Computed values

GGA-PBEsol run on Y3NiAl3Ge2 in P-62m finished: theoretical VBM–CBM gap = 0.00 eV
GGA-PBEsol run on LiBC4N4 in P-43m (remark: doubtful) finished: mh* (harmonic average over directions) = 3.196 m_0
GGA-PBEsol run on BaCrS2 in P4/nmm, 90° magnetic spiral finished: D(E) averaged from about 0.4 eV below to about 0.4 eV above EF = 0.287 states/eV per atom, maximum atom-resolved spin moment = 3.186 μ_B, relative energy (ferromagnetic start = 0) = 28.93 meV per Cr atom
BEEF-vdW run on InGaAs2 in P3m1, with the lattice vectors of InGaP2 finished: lowest optical phonon frequency at Γ (imaginary shown as negative) = 34.58 cm-1
PET-MAD-S 1.6 (machine-learned potential) run on Be3Zn2CdSe3Te3 in Cm finished: bulk elastic modulus = 53 GPa
GGA-PBEsol run on UMn2Ge2 in I4/mmm, +2.4% biaxial strain in the (001) plane finished: D(E) averaged from about 0.2 eV below to about 0.2 eV above EF = 1.829 states/eV per atom, spin polarization P close to the Fermi level = 56.96 %, maximum atom-resolved spin moment = 1.769 μ_B, E(ε) − E(0) = 13.37 meV/atom, average of the two in-plane principal stresses (tension taken as positive) = 5.220 GPa
B3LYP run on InMnGaF6 in P312 finished: theoretical VBM–CBM gap = 4.52 eV
PET-OMAD-S (machine-learned potential) run on RbAlSbH in P6_3mc (remark: without LO-TO splitting) finished: highest optical phonon frequency at Γ = 1583 cm-1
r²SCAN+D3(BJ) run on W3ZrS6Te2 in Imm2, -1% uniaxial strain along [001] finished: D(E) averaged from about 0.4 eV below to about 0.4 eV above EF = 0.380 states/eV per atom, E(ε) − E(0) = 1.167 meV/atom, applied uniaxial stress (σ > 0 for tension) = -1.725 GPa
r2SCAN meta-GGA run on CoPt4Ge3 in I4/mmm, with the lattice vectors of CoPt4Cu3 finished: net spin moment = 0.00 μB/atom
PET-OMat-S (machine-learned potential) run on GdNiIn2 in Cmcm finished: heat of formation = -0.46 eV atom⁻¹
vdW-DF-cx run on NbPt in R-3m (remark: doubtful: it includes the strain energy of another functional's geometry) finished: heat of formation = -0.36 eV atom⁻¹